{"formula": "ordered ZnS0.8Te0.2", "sg": "#156", "case": "-2% uniaxial deformation along [1-100]", "xc": "hybrid DFT (HSE06)", "a-axis length [Å]": 3.885, "length of lattice vector c [Å]": 32.39, "volumetric mass density [g/cc]": 4.508, "average nearest-neighbor distance [Å]": 2.371, "shortest Te nearest-neighbour distance [Å]": 2.545, "longest Te bond length in the first coordination shell [Å]": 2.650}
{"formula": "SbNbO4", "sg": "#36", "case": "(001)-plane biaxial strain: +1.6%, cell clamped out of plane", "xc": "DFT (PBEsol)", "softest optical mode frequency at q = 0 (negative if unstable) [cm-1]": 43.83}
{"formula": "InGa2Sb3", "sg": "#119", "case": "under 2 GPa", "xc": "hybrid DFT (HSE06)", "calculated electronic band gap [eV]": 0.74}
{"formula": "ordered In0.5Al0.5P0.5As0.5", "sg": "#156", "case": "shear strain of +3% between the [1-100] and [0001] directions", "xc": "PBEsol+D3(BJ)", "calculated smallest valence-to-conduction band gap at the same k-point [eV]": 0.799}
{"formula": "ScNaTe2", "sg": "#160", "xc": "PET-OMAD-S+D3(BJ) (machine-learned potential)", "remark": "doubtful: the cell is unstable against strain in DFT", "elastic stiffness constant C11 [GPa]": 56.67, "elastic stiffness constant C12 [GPa]": 19.98, "elastic stiffness constant C13 [GPa]": 21.69, "elastic stiffness constant C33 [GPa]": 80.20, "elastic stiffness constant C44 [GPa]": -17.14}
{"formula": "CuPO2", "sg": "I-42d", "xc": "r²SCAN+D3(BJ)-ATM", "formation energy [eV per atom]": -0.34}
{"formula": "ordered K0.5Li0.5F", "sg": "#166", "xc": "RPA@r²SCAN", "formation energy [eV per atom]": -2.82}
{"formula": "Re2CoZn", "sg": "#99", "xc": "DFT (PBEsol)", "remark": "without LO-TO splitting", "maximum zone-center phonon frequency (no LO-TO splitting) [cm-1]": 236}